Task: estimate the r²SCAN+U result for a randomly substituted solid solution of GdV0.5Ti0.5O3 in Pnma, #62.
Answer: mean nearest-neighbor V–O bond distance 2.07 Å and mean nearest-neighbor Ti–O bond distance 2.00 Å